Compound & Symmetry & Functional & Modulus of elasticity in shear [GPa] & Young's modulus of elasticity [GPa] & Poisson's ratio & Crystal density [g/cc] & Bulk modulus −V(∂P/∂V) [GPa] & Universal elastic anisotropy index \\
\hline
Al$_{9}$Ir$_{3}$Ca$_{2}$ & Cmcm, #63 & r²SCAN & 71.3 & 179 & 0.25 & 6.33 & 119 & 0.08 \\
SrMgCrP$_{2}$O$_{8}$ & P$\bar{1}$, #2 & r2SCAN+U & 48.2 & 123 & 0.27 & 3.81 & 85.4 & 0.68 \\
CaAg2SnSe4 & I222 & r2SCAN+rVV10 & 8.0 & 22.2 & 0.39 & 5.52 & 30.4 & 3.9 \\
TaTi$_{5}$N$_{6}$ & C2/m, #12 & r²SCAN & 192 & 475 & 0.24 & 7.20 & 303 & 0.23 \\